DFT results

We ran GGA-PBEsol on wurtzite-type AlN with boron on 25% of the cation sites, filling adjoining basal planes sequentially (stress-free, Al36B12N48 cell) and found that its piezoelectrically stiffened longitudinal sound velocity along the c axis is 11.50 km s⁻¹.
We ran GGA-PBEsol on Zn-Ti co-doped wurtzite GaN with 8.33% Zn and 8.33% Ti on the cation sites (stress-free, one quasi-random Ga40Zn4Ti4N48 cell) (remark: not checked against measurements) and found that its piezoelectrically stiffened longitudinal sound velocity along the c axis is 7.64 km s⁻¹.
We ran GGA-PBEsol on wurtzite Al0.75Sc0.25N with Hf on 4.17% of the cation sites and C on 4.17% of the anion sites (stress-free, one quasi-random Al34Sc12Hf2C2N46 cell) and found that its piezoelectrically stiffened longitudinal sound velocity along the c axis is 8.27 km s⁻¹.
When wurtzite AlN doped with 16.7% In on the cation sites ((0001) film at +1% biaxial strain, one quasi-random Al40In8N48 cell) is calculated with LDA (remark: not checked against measurements), the piezoelectrically stiffened longitudinal sound velocity along the c axis is 9.26 km s⁻¹.
We ran r2SCAN+rVV10 on wurtzite Ga0.75Sc0.25N doped with 8.33% B on the cation sites (stress-free, one quasi-random Ga32Sc12B4N48 cell) (remark: not checked against measurements) and found that its piezoelectrically stiffened longitudinal sound velocity along the c axis is 7.50 km s⁻¹.
We ran r2SCAN+rVV10 on wurtzite GaN doped with 8.33% Dy on the cation sites (stress-free, one quasi-random Ga44Dy4N48 cell) (remark: not checked against measurements) and found that its piezoelectrically stiffened longitudinal sound velocity along the c axis is 7.34 km s⁻¹.
We ran GGA-PBEsol on wurtzite AlN doped with 25% Lu on the cation sites (stress-free, one quasi-random Al36Lu12N48 cell) and found that its piezoelectrically stiffened longitudinal sound velocity along the c axis is 7.11 km s⁻¹.
When Ca-Si co-doped wurtzite GaN with 8.33% Ca and 8.33% Si on the cation sites ((0001) film at +2% biaxial strain, one quasi-random Ga40Ca4Si4N48 cell) is calculated with LDA (remark: not checked against measurements), the piezoelectrically stiffened longitudinal sound velocity along the c axis is 7.61 km s⁻¹.
We ran r2SCAN+rVV10 on wurtzite AlN doped with 8.33% Gd on the cation sites ((0001) film at 0% biaxial strain, one quasi-random Al44Gd4N48 cell) (remark: not checked against measurements) and found that its piezoelectrically stiffened longitudinal sound velocity along the c axis is 9.61 km s⁻¹.
When Ca-Hf co-doped wurtzite GaN with 16.7% Ca and 16.7% Hf on the cation sites ((0001) film at -2% biaxial strain, one quasi-random Ga32Ca8Hf8N48 cell) is calculated with LDA (remark: not checked against measurements), the piezoelectrically stiffened longitudinal sound velocity along the c axis is 6.45 km s⁻¹.
We ran LDA on wurtzite Al0.67Sc0.33N doped with 33.3% Ga on the cation sites (stress-free, one quasi-random Sc16Al16Ga16N48 cell) and found that its piezoelectrically stiffened longitudinal sound velocity along the c axis is 7.64 km s⁻¹.
We ran LDA on Zn-Ti co-doped wurtzite GaN with 16.7% Zn and 16.7% Ti on the cation sites ((0001) film at -2% biaxial strain, one quasi-random Ga32Zn8Ti8N48 cell) (remark: not checked against measurements) and found that its piezoelectrically stiffened longitudinal sound velocity along the c axis is 7.90 km s⁻¹.
When wurtzite-type AlN with lanthanum on 16.7% of the cation sites, filling adjoining basal planes sequentially (stress-free, Al40La8N48 cell) is calculated with HSE06, the piezoelectrically stiffened longitudinal sound velocity along the c axis is 8.39 km s⁻¹.
When Mg-Si co-doped wurtzite GaN with 25% Mg and 25% Si on the cation sites (stress-free, one quasi-random Ga24Mg12Si12N48 cell) is calculated with LDA (remark: not checked against measurements), the piezoelectrically stiffened longitudinal sound velocity along the c axis is 8.71 km s⁻¹.
When wurtzite GaN doped with 16.7% In on the cation sites ((0001) film at -3% biaxial strain, one quasi-random Ga40In8N48 cell) is calculated with LDA (remark: not checked against measurements), the piezoelectrically stiffened longitudinal sound velocity along the c axis is 8.03 km s⁻¹.
We ran LDA on wurtzite AlN with Sc on 12.5% of the cation sites (stress-free, one quasi-random Al42Sc6N48 cell) and found that its piezoelectrically stiffened longitudinal sound velocity along the c axis is 9.94 km s⁻¹.